{"compound": "Hf4Zr4Ir4CoNi3", "space_group": "P-43m", "method": "SevenNet-l3i5 (machine-learned potential)", "highest zone-center phonon frequency of the computed cell [cm^-1]": 184.4, "E_mix (ref. HfZrIrCo and HfZrIrNi, both F-43m) [meV/atom]": -4.356}